Calculated properties

According to SCAN+rVV10, tetragonal BaAlSiF (P4/nmm) (remark: doubtful: it includes the strain energy of another functional's geometry) has a formation energy of -1.83 eV/atom.
At the PET-OMAD-S (machine-learned potential) level, tetragonal Pt₉CuZn₂ (P4/mmm) shows a formation energy of -0.25 eV/atom.